The (110) surface of WMo (space group P4/mmm) (6.7 Å film) was studied in WC, where its electronic DOS in a window of about ±0.2 eV centered on the Fermi energy equals 1.027 states/eV per atom. Within LDA, TeSe (space group C2) is found to have a K$_0$ of 39 GPa.